Calculated properties

CHGNet 0.3.0 (machine-learned potential) run on Be2SSe in No. 115, under uniaxial strain of +1.6% in the [110] direction finished: cell volume per atom = 16 Å^3/atom
MACE-MPA-0 (machine-learned potential) run on CsKIn2O2 in Cm finished: cell volume per atom = 28 Å^3/atom